First-principles data

When a Si dangling bond (backed by three N) with Sb in place of the Si near the interface of SiO2 on Si3N4 (2.0 Å into the amorphous Si3N4 from interface 1) is calculated with DFT-r2SCAN (remark: one site in one model; not checked against measurements), the passivation reaction energy (negative if exothermic) exchanging atoms with rhombohedral Sb and Si (Fermi level at mid-gap of amorphous Si3N4) is 1.03 eV.
When a Si dangling bond (backed by three Si, a model of the Pb1 centre) with Sb in place of the Si near the interface of Si(001)/SiO2 interface (0.7 Å into the Si from interface 2) is calculated with HISS (remark: one site in one model; not checked against measurements), the passivation reaction energy (negative if exothermic) exchanging atoms with rhombohedral Sb and Si (Fermi level at mid-gap of Si) is -1.11 eV.